r2SCAN predicts that Ti₂NiAl₃ (No. 194) has a formation energy of -0.54 eV per atom.
r2SCAN gives Nb₃SbTe₃ (No. 176) a formation energy of -0.50 eV per atom.
r2SCAN gives Nb36PdGa17C18 (P-6m2) a formation energy of -0.60 eV per atom.
r2SCAN predicts that Nb₃₂CN₃₉ (No. 87) (ISPIN = 1) has a formation energy of -1.21 eV per atom.
HSE06 gives Pb₁₅Zr₁₆SnO₄₈ (No. 44) a formation energy of -2.53 eV per atom.
r2SCAN gives Mg₂CdO₃ (No. 71) a formation energy of -2.32 eV per atom.
r2SCAN predicts that ThCr2Si2-type PuCo₂Si₂ has a formation energy of -0.63 eV per atom.
r2SCAN predicts that Pt₃Au₂ (No. 166) has a formation energy of 0.03 eV per atom.
HSEsol gives AuZn₁₅Sn₁₆Sb₃₂ (No. 81) (ISPIN = 1) a formation energy of -0.09 eV per atom.
r2SCAN gives ordered Mg₀.₈Zn₀.₂O (No. 87) a formation energy of -2.71 eV per atom.
r2SCAN+U gives Fe3CrV4O16 (P2/m) a formation energy of -2.14 eV per atom.
r2SCAN gives Hf3Ir4Al8 (Fm-3m) a formation energy of -0.95 eV per atom.